{"compound": "Na2Si2O5", "space_group": "P2/c", "method": "HSE06", "computed least direct gap [eV]": 6.57}
{"compound": "ScHfO3F", "space_group": "P21/c", "method": "HSE06", "computed least direct gap [eV]": 5.49}
{"compound": "α-terbium sesquisulfide", "method": "HSE06", "volume [Å³ per atom]": 21.7}
{"compound": "K2MgAu9", "space_group": "P2/m", "method": "r2SCAN", "magnetic moment [μB per atom]": 0.00}